First-principles data

crystal; case; functional; remark; result
TiN(100) with each replaced N exchanged for 3 F, 1.4 per nm², starting from the bare surface; recoil ejection of Ti from the surface, kick along the outward normal to the Ti atom, which has 4 Ti-N and 1 Ti-F bonds to the surface and lies 2.04 Å below the highest atom, 0.71 nm² cell at 0 K; PBEsol on r2SCAN geometries; "not checked against measurements; the free atom's calculated spin isn't the real one's"; frozen-atom removal energy (to take neutral Ti far away with every atom frozen) 9.84 eV
bare m-WO3(001) surface; ordered monolayer of the phosphonic acid C6H6F9O3P (R-PO(OH)2 → RPO3H* + H*, R = 1H,1H,2H,2H-perfluorohexyl, H* on a surface anion), 3.69 molecules per nm², 2 per cell; rev-vdW-DF2; "not checked against measurements; protons moved, so the layer isn't quite the equation's product"; "reaction energy per molecule (from the uncoated surface and the gas, negative if favourable) -2.40 eV; reaction energy per area (from the uncoated surface and the gas, negative if favourable) -8.8 eV/nm²"